Computed values

PdAuSn6 [#148] was studied in r²SCAN, where its formation energy per atom equals -0.06 eV atom⁻¹. BeAl2SiN4 [I-42m] was studied in mBJ (remark: doubtful), where its harmonic mean of the directional hole effective masses equals 0.794 m_e. Zn2HgS3 [#1] was studied in LDA, where its electron effective mass equals 0.19 m_e. Within PET-OMAD-S (machine-learned potential), HfMoNb [#107] is found to have a formation energy per atom of -0.06 eV atom⁻¹. Li2CdSiS2Se2 [#9] was studied in LDA, where its electron effective mass equals 0.21 m_e. Within PBEsol, Y3SiN [#221] (in the unit cell of Y3GeN) is found to have an average distance from each atom to its closest neighbor of 2.522 Å and an average distance from the Si site to its 12 nearest neighbors of 3.294 Å. Within HSE06@PBE, Hf3Si3N8 [#146] (+1.5% isotropic strain within the (0001) plane) is found to have a computed band gap of 4.01 eV. Within SevenNet-0 (machine-learned potential), MnFePt3Ni3 [#12] is found to have a Hill-averaged shear modulus GH of 62.43 GPa, a Young's modulus (Voigt–Reuss–Hill average) of 165.8 GPa, a VRH Poisson's ratio of 0.328, a longitudinal wave velocity of the polycrystalline aggregate of 4.212 km/s, a shear sound speed (polycrystalline) of 2.131 km/s and a Debye temperature ΘD from the average sound velocity of 301.2 K. Rb2Ag2ZrSe4 [#21] (1 GPa) was studied in r²SCAN, where its computed direct gap Eg,dir equals 2.346 eV. ZnK2CdF6 [#123] (3 GPa) was studied in r²SCAN, where its atomic volume equals 14.7 Å³/atom. Within PBEsol, wurtzite mercuric telluride [#186] is found to have a min. optical phonon freq. at Γ (imag. as negative) of 17.62 cm^-1. KBa2O6Br [#225] was studied in PBEsol+D3(BJ), where its formation energy per atom equals -1.55 eV atom⁻¹.